Calculated properties

ditantalum pentoxide (No. 12), at 12 GPa | DFT-r2SCAN (remark: without LO-TO splitting) | top zone-centre optical mode 1045 1/cm
tin(IV) oxide (No. 62) | r2SCAN50 | calculated VBM–CBM gap 6.20 eV [experimental value: SnO2 (rutile, P42/mnm): band gap = 3.7 eV]